HSE06 run on anatase (titanium(IV) oxide), chromium substituting for titanium (CrTi), charge +2, spin 1, about Cs symmetry, nucleus: Cr with 6 O at 1.62 to 2.06 Å, part of the defect and with the most spin (remark: transition-metal guests' couplings missed their lab check; a lower, rearranged state exists; the ground state is unsure; the orbital term is left out, and may be large) finished: principal ⁵³Cr hyperfine value (smallest in size) = 2.82 MHz, principal ⁵³Cr hyperfine value (middle in size) = 3.14 MHz, principal ⁵³Cr hyperfine value (largest in size) = 45.2 MHz, core-polarization part of the isotropic ⁵³Cr hyperfine coupling = 30.8 MHz